Computed values

formula	symmetry	system	method	specific surface energy [J m⁻²]
Nb₄W₂Mo₃	P-3m1, #164	(10-11) face	r2SCAN	3.35
Mn₂Rh	Cmcm, #63	(130) face	r2SCAN	1.94
MgSc₂Te₄	Fd-3m, #227	(310) face	r2SCAN	0.49
PbSnS3	Pnma	(103) surface	r2SCAN+rVV10	0.42
Li₄SrPt	Pmma, #51	(201) face	r2SCAN	0.50
rhombohedral La2NiMnO6	R-3	(10-14) surface	r2SCAN	1.31
ZrTi₂	P6/mmm, #191	(11-22) face	r2SCAN	1.90
Li3IrIn4	I4/mmm	(101) surface	r2SCAN+rVV10	0.88
antiperovskite Sc₃PbB	-	(100) face	r2SCAN	1.39
HfPt₃	Pmmn, #59	(102) face	r2SCAN	2.00
Cu₂HgSiTe₃S	Cm, #8	(010) face	r2SCAN	0.41
Pd₃Te	I-4, #82	(231) face	r2SCAN+rVV10	1.08
V3Fe	Pm-3n	(110) surface, no spin	PBEsol	3.41
TaMn₃Ni₁₂	Im-3m, #229	(111) face	r2SCAN	2.30
ScNbP	Pnma, #62	(001) face	r2SCAN	1.92
BaZn₂Sb₂	Pnma, #62	(011) face	PBEsol	0.55